First-principles data

Calculations on As substituting for Si in CaZn2Si2 (I4/mmm) (1 in 10) with PET-OMat-S (machine-learned potential) yield a substitution energy of -0.1 eV.
With LDA, we obtain for Ir incorporated on the Y sublattice in C3N6Y2 (P-1) (1/6 substitution) (remark: doubtful: it includes the strain energy of another functional's geometry) a substitution energy of 8.4 eV.
Calculations on the (11-20) surface of PtAg2Cu4 (R3m) (4.1 Å film) with r2SCAN yield a density of states N(E) averaged over approximately EF ± 0.2 eV of 0.522 states/eV per atom.
With PBEsol+DMFT, we obtain for Ti3Fe4Ga (P4/mmm) a highest long-lived on-site d-electron moment in the paramagnetic (PM) phase of 0.241 μ_B, a maximum equal-time d-shell moment of 1.702 μ_B and an effective mass enhancement of 1.337.
Calculations on In incorporated on the Pd sublattice (site 2 of 3) in Al6AuPd5 (P2/m) (1/20 substitution) with PET-OMAD-S (machine-learned potential) yield a substitution energy of 2.9 eV.
Calculations on a neutral Ir vacancy in IrO4Ti (Pmn21) (48-atom cell, chemical potentials of the pure elements) with r2SCAN+D3(BJ)-ATM yield an E_form of 3.4 eV.
Calculations on In3Se4 (R-3m) with HSE06+D3(BJ) yield a theoretical bandgap energy of 0.0 eV. Experimentally, In3Se4 (phase not stated) has an optical gap of 0.55 eV (approximate, self-doped n-type).
Calculations on Ag2Au7In2 (C2/m) with r2SCAN yield a V/N of 19 Å3/atom.
With r2SCAN+D4, we obtain for the (100) surface of AgAl3 (P4/nmm) (10.1 Å film) a specific surface energy of 1.2 J/m2.
With PBEsol, we obtain for the (10-10) surface of Mn5Si (P-62m) (14.7 Å film) (remark: doubtful) a net magnetic moment μ of 0.0 μB per atom.
Calculations on BaS3Y2 (P-3m1) with PBEsol yield a V/N of 23 Å3/atom.
Calculations on ordered Ta0.25Nb0.75Au2 (Immm) with r2SCAN yield a density of states N(E) averaged over approximately EF ± 0.4 eV of 0.326 states/eV per atom, a polycrystalline shear modulus in the Voigt-Reuss-Hill approximation of 70.15 GPa, a Young's modulus (Voigt–Reuss–Hill average) of 188.4 GPa, a mixing enthalpy with respect to P6/mmm NbAu2 and P6/mmm TaAu2 of -1.336 meV atom⁻¹, a Voigt-Reuss-Hill Poisson ratio ν_VRH of 0.343 and a polycrystalline longitudinal sound velocity of 4.228 km s⁻¹.
Calculations on a sheet of ScTaS4 (P2/m) (2 layers) with r2SCAN+D3(BJ) yield an E_vac − E_CBM of 6.0 eV.
With r2SCAN, we obtain for Ge7Hf10 (P-31m) a density of states N(E) averaged over approximately EF ± 0.4 eV of 0.501 states/eV per atom.
Calculations on Fe3MnNi8Pt4 (Pmm2) with WC (remark: doubtful: it includes the strain energy of another functional's geometry) yield a heat of formation of -0.2 eV per atom.
Calculations on SrNiSi2 (R3m) with r2SCAN+rVV10 yield a V/N of 19 Å3/atom.
With HSE06, we obtain for Ti3W2Zn (P4/mmm) (remark: doubtful: it includes the strain energy of another functional's geometry) a heat of formation of 0.0 eV per atom.
With rVV10, we obtain for a neutral Bi vacancy in BiN9 (P-1) (40 atoms per supercell) a total spin moment per cell of 2.98 μ_B and a largest on-site spin moment of 0.142 μ_B.
With PBEsol, we obtain for the (11-20) surface of ScVO3 (R-3) (10.3 Å film) a net magnetic moment μ of 0.4 μB per atom.
Calculations on the (100) surface of ZrFeNiSi2 (I-4m2) (5.6 Å film) with HSE06 yield a theoretical bandgap energy of 0.0 eV.
Calculations on Ag3InPd3Sb (Imm2) with PBEsol (remark: doubtful: the cell and its end members may not have kept one structure) yield a mixing enthalpy with respect to I4/mmm Ag6InSb and I4/mmm Pd6InSb of -62.02 meV atom⁻¹.
With r2SCAN, we obtain for Ca2Au2Zn (P4/mbm) a density of states N(E) averaged over approximately EF ± 0.2 eV of 0.520 states/eV per atom.
Calculations on GeNbRu (P-6m2) with vdW-DF3-opt2 yield a density of states N(E) averaged over approximately EF ± 0.4 eV of 0.557 states/eV per atom.
Calculations on SiO2 (Cc) with LDA yield a theoretical width of the largest electronic gap close to EF of 6.492 eV and a theoretical E_gap (HOMO-LUMO) of 6.492 eV. As measured, SiO2 (quartz, P3121) has a band gap of 9.0 eV (approximate).
With r2SCAN, we obtain for Ti incorporated on the Mo sublattice (site 2 of 3) in Mo6NbV (P4/mmm) (1/24 substitution) a unit-cell parameter a of 4.449 Å, a lattice parameter c of 6.302 Å, a doped-site bond distance d_avg, averaged over the 8 nearest neighbours of 2.766 Å and a relative change in mean atomic volume of 0.076 %.
With SevenNet-0 (machine-learned potential), we obtain for a (11-20)-oriented Al4CoRhRu2 surface (R3m) (8.3 Å thin film) a specific surface energy of 2.2 J/m2.
With BEEF-vdW, we obtain for BiCdZr (P4/nmm) a density of states N(E) averaged over approximately EF ± 0.4 eV of 0.537 states/eV per atom.
With r2SCAN, we obtain for Ir incorporated on the Pt sublattice in B20 AlPt (1/16 substitution) a unit-cell parameter a of 4.875 Å, a doped-site bond distance d_avg, averaged over the 7 nearest neighbours of 2.583 Å and a relative change in mean atomic volume of -0.170 %.
Calculations on GeMg2O4 (R-3) with rigid-ion Morse (force field) yield an elastic stiffness coefficient c44 of 24.33 GPa, a highest Γ-point phonon frequency of the simulation cell of 879.7 cm^-1, a Voigt-Reuss-Hill Poisson ratio ν_VRH of 0.380, a polycrystalline longitudinal sound velocity of 6.608 km s⁻¹, a polycrystalline shear wave velocity of 2.904 km s⁻¹ and a Debye temperature from elastic constants of 409.2 K. In experiments on GeMg2O4 (olivine structure, Pnma), the longitudinal speed of sound is 7.4 km/s (polycrystal, bulk density 4.028 g/cm3) and the transverse speed of sound is 4.16 km/s (polycrystal, bulk density 4.038 g/cm3).
Calculations on the (110) surface of IrCo4Al5 (P4/mmm) (6.1 Å film) with PBEsol yield a work function of 5.0 eV.
With HSE06, we obtain for Ca6FeN5 (P63/mcm) a density of states N(E) averaged over approximately EF ± 0.4 eV of 0.168 states/eV per atom, a spin polarisation near the Fermi level of 100 % and a largest on-site spin moment of 2.570 μ_B.
Calculations on a neutral N vacancy (site 2 of 5) in ordered Sc0.2In0.8N (Cm) (30 atoms per supercell) with r2SCAN yield an average outward breathing displacement of the defect's nearest neighbours of -0.059 Å and a maximum host-atom displacement of 0.137 Å.